First-principles data

With RPBE + harmonic transition-state theory on rescaled r²SCAN geometries and vibrations, we obtain for Cl migration by the interstitial mechanism in Pd [Fm-3m] (remark: not checked against measurements; run without spin, though r2SCAN would give the crystal moments; most of the impurity would be trapped at vacancies, so a measured diffusivity would be lower) a log₁₀ D (D in m²/s) at 100 °C of -10.5, a log₁₀ D (D in m²/s) at 400 °C of -8.6, a log₁₀ D (D in m²/s) at 800 °C of -7.8, an effective activation energy of diffusivity, −kB d(ln D)/d(1/T), at 400 °C of 0.31 eV and a log10 of the diffusion pre-exponential factor D0 (m²/s) at 400 °C of -6.3. With DD-RSH-CAM, we obtain for tantalum in an interstitial position (Ta_i) in ordered InAs0.25P0.75 [P-43m] (ordered alloy) (remark: a lower state may be missing; spin-orbit coupling matters here, and is left out; less sure for a partly filled d or f shell; a charge may not be stable; this method missed its lab check) a (+4/+3) charge transition level above the VBM of 0.37 eV and a (+4/+3) charge transition level below the CBM of 0.81 eV. With rev-vdW-DF2, we obtain for Mo(NH2)(CO) on β-Mo2N(001) with both Mo and N atoms in the terminating layer a q_Bader(ads) of -0.58 e, an adsorption-induced work function change at a coverage of one adsorbate per 1.08 nm² of -0.31 eV and a highest-frequency harmonic mode of the adsorbate of 3428 1/cm. Calculations on the interface between two C11b WSi2(110) slabs with an interlayer of 2.8 O atoms per nm² (written bottom/top, parallel close-packed rows) with DFT-r2SCAN (remark: an idealized interface; a lower structure may exist) yield a net areal charge of the O from Bader (QTAIM) partitioning of -4.5 e/nm². With optB88-vdW//rev-vdW-DF2, we obtain for AlCl* + H* → Al* + HCl* on the Mo(110) surface (remark: the same calculation in rev-vdW-DF2 missed its lab check; a lower path, on which other bonds change too, may exist; a much lower path may exist) a ΔE‡ from the separately adsorbed reactants of 3.39 eV. With transition-state theory on optB88-vdW//r²SCAN+rVV10, we obtain for H2 adsorbed on a full inhibitor layer of (dimethylamino)trimethylsilane (bound by SiMe3(NMe2) + H* → SiC3H9* + C2H7N; 2.0 per nm²) on beta-Si3N4 (0001) with 6.0 OH and 6.0 NH groups per nm² (cell footprint 1.50 nm²) (remark: r2SCAN+rVV10 missed its lab check on layers' densities and losses; the slab has a lower form) a log10 of the rate coefficient for molecular desorption in s⁻¹ at 150 °C of 12.1, a log10 of the rate coefficient for molecular desorption in s⁻¹ at 250 °C of 12.0, a log10 of the rate coefficient for molecular desorption in s⁻¹ at 350 °C of 12.0 and a log10 of the rate coefficient for molecular desorption in s⁻¹ at 450 °C of 11.9. Calculations on the third intermediate in the aqueous cleavage of the Si-O bond of Si(OH)2F-OSi(OH)3 (a cluster model of SiO2) by water (helped by NH4⁺) (3 further explicit waters, etchant at 1 mol/L, associative path; at this point: adduct) with B3LYP-D4/C-PCM yield a distance between the central Si and the leaving O of 1.919 Å. With r²SCAN+rVV10//rev-vdW-DF2, we obtain for the reaction CH3CH(CH2)NCHCNC* → CH3C(CH2)NCHCNC* + H* on Ni-terminated δ-Ni2Si(100) (axes b < a < c) (remark: the same calculation in rev-vdW-DF2 missed its lab check) an activation energy (Ea) relative to the adsorbed reactant state of 0.60 eV. With HSE06 ΔSCF on r²SCAN+rVV10 geometries, we obtain for a surface Hf atom (bonded to 6 O, and to Cl of the adsorbate; 1.3 Å below the adsorbate-free surface's top heavy atom; one of 4 alike) beside reacted SiCl4 (split into Cl3Si (on Hf and O) and Cl (on Hf)) on bare monoclinic HfO2(-111) (coverage 0.76 per nm²) (remark: its lab check passed, but had no case like this; other products may be lower; less sure for a transition metal in a compound) a binding energy offset of the hafnium 4f7/2 photoemission peak from the substrate's own peak of 0.13 eV. With HSE06 on r²SCAN+rVV10 geometries, we obtain for gallium-doped Hf0.5Zr0.5O2 in the polar Pca2_1 phase, Ga on 18.8% of cation sites with compensating V_O on 4.69% of O sites (stress-free, single Hf13Zr13Ga6O61 special quasirandom structure, collective polarization reversal through the Pbcm intermediate with oxygen crossing the cation planes) (remark: not checked against measurements) a polarization switching barrier of 186.2 meV per formula unit. Calculations on a Co monomer on bare RuAl(110) with rev-vdW-DF2 yield a shortest adatom–Ru bond length at the saddle point of the hop with the lowest activation energy of 2.26 Å, a vertical distance above the clean surface's outermost atom at the saddle of the minimum-barrier hop of 1.74 Å, a Bader charge at the saddle point of the lowest-barrier hop of -0.31 e and an adatom local spin magnetic moment, magnitude, by Hirshfeld analysis at the saddle of the minimum-barrier hop of 1.86 Bohr magnetons. With LAK on r²SCAN geometries, we obtain for an O atom (bonded to 1 In, 1 Ga and 2 Zn; 3.56 Å from the defect) at an O vacancy holding one H (charge +1; as H on metal; the missing O was bonded to 2 In and 1 Zn; nearest metals In at 1.9 Å, In at 2.2 Å, Zn at 3.0 Å, Ga at 3.2 Å and In at 3.7 Å) in amorphous indium gallium zinc oxide with an atomic ratio of In:Ga:Zn = 3:1:1 (remark: such values missed their lab check; a learned potential made the glass; includes a lasting rearrangement of the glass) a C_Q(¹⁷O) of 1.79 MHz. With r²SCAN ΔSCF on r²SCAN+rVV10 geometries, we obtain for a C atom (in C5H5; bonded to H and 2 C, and to Cu of the surface; one of 4 alike) of the adsorbed product of the step RuCp2 → Ru(C5H5)* + C5H5* on pristine copper (111) substrate (θ = 1.14 nm⁻²) (remark: its lab check passed, but had no case like this; the product may have lower forms) a C 1s core-level binding energy relative to EF (calibrated against one experimental peak) of 284.13 eV. With LAK, we obtain for the calcium rhodium silicide CaRh2Si2 [I4/mmm] (r2SCAN-optimized geometry) a ballistic-limit conductance per cross-sectional area, current crossing the (001) plane of 0.532 ×10¹⁵ S/m², a ballistic-limit conductance per cross-sectional area, current crossing the (100) plane of 0.420 ×10¹⁵ S/m², a ballistic-limit conductance per cross-sectional area, current crossing the (110) plane of 0.413 ×10¹⁵ S/m², a ballistic-limit conductance per cross-sectional area, current crossing the (101) plane of 0.436 ×10¹⁵ S/m² and a ballistic-limit conductance per cross-sectional area, current crossing the (111) plane of 0.420 ×10¹⁵ S/m². With DFT (LDA), we obtain for Nd-substituted m-phase HfO2 (P21/c) with a Nd cation fraction of 6.25% and a compensating O-vacancy fraction of 1.56% (zero external stress, random alloy modelled by one Hf30Nd2O63 SQS) (remark: not checked against measurements) a shortest pseudocubic lattice parameter of 5.072 Å, an intermediate pseudocubic lattice constant of 5.175 Å and a largest of the three pseudocubic cell lengths of 5.228 Å. With LAK + defect scattering theory, we obtain for off-center H on the Si site in titanium monosilicide (TiSi) [Pnma] (remark: not checked against measurements; only the initial slope, as a whole at.% may add far less; may not be converged with the cell's size) a direction-averaged residual resistivity per atomic percent in the dilute limit of 74.4 μΩ cm per at.%. Calculations on monoclinic (P21/c) HfO2 with N on 1.56% of the anion sites and F on 1.56% of the anion sites (stress-free, Hf32O62NF cell) with DFT-PBEsol (remark: not checked against measurements) yield a shortest pseudocubic lattice parameter of 5.106 Å, an intermediate pseudocubic lattice constant of 5.174 Å and a largest of the three pseudocubic cell lengths of 5.278 Å. With DFT (LDA), we obtain for hexagonal wurtzite AlN with 2.08% anion-site P doping (Al48PN47 supercell, cell shape and volume relaxed to zero stress) (remark: not checked against measurements) an a of 3.104 Å and a lattice constant c of 4.971 Å. Calculations on orthorhombic Pca2_1 Hf0.5Zr0.5O2:Al (6.25% of cation sites) with compensating vacancies on 1.56% and additional uncompensated vacancies on 1.56% of the O sites (stress-free, single Hf15Zr15Al2O62 special quasirandom structure, collective polarization reversal through the Pbcm intermediate with oxygen crossing the cation planes) with DFT-PBEsol (remark: not checked against measurements) yield a polarization switching barrier of 141.9 meV per formula unit, a ΔE(reversed − initial), same dopant site occupancy of 29.2 meV per formula unit and a spontaneous polarisation along c, taken as half the switched charge of 70.3 μC cm⁻². Calculations on vacancy-mediated migration of silver in elemental rhodium (Rh) [Fm-3m] (occupying the Rh lattice site, associated with a missing Rh atom) with PBEsol on r²SCAN geometries (remark: the same calculation in r2SCAN missed its lab check on differences between solutes) yield an activation energy for diffusion including vacancy formation, thermal equilibrium vacancies of 3.98 eV and a Q at fixed vacancy concentration of 1.81 eV. Calculations on a fluorine-for-arsenic substitution (F_As) in aluminium arsenide (AlAs) with G0W0 from r²SCAN + r²SCAN relaxation energies (remark: not converged with the cell's size; not checked against measurements) yield a (+2/0) charge transition level above the VBM of 1.01 eV. With HSE06 ΔSCF, we obtain for a Si atom (bonded to 3 O at 1.61 to 1.65 Å and 1 Si at 2.42 Å; 1.4 Å from the defect's centre; 5.1 Å into the amorphous SiO2 from the interface at the Ga face (0001) of GaN) at an O vacancy (charge 0; 4.4 Å into the amorphous SiO2 from the interface at the Ga face (0001) of GaN) in a stack of SiO2/GaN (polar faces) (remark: atoms' shifts narrowly missed their lab check; one small model of the interface; the frozen core made Si's shifts 12% too large in test molecules) a defect-induced shift in the Si 2p binding energy of the same atom of -0.67 eV. With PBE0-D3(BJ), we obtain for gaseous [La(iPr)3]2 a min. d(La-C) (central atom–ligand) of 2.456 Å, a longest lanthanum-carbon distance from centre to ligand of 2.734 Å, a central La atomic charge from intrinsic atomic orbitals of 0.91 e, a Bader charge of the central La atom of 1.81 e and a M···M distance (M = central atom) of 3.645 Å. With ωB97M-V//ωB97X-D3(BJ), we obtain for the gas-phase dissociation Ru(O2CH)⁻ → Ru + O2CH⁻ (remark: not checked against measurements; an atom's spin-orbit lowering may be too small) a fragmentation energy at 0 K of 1.47 eV.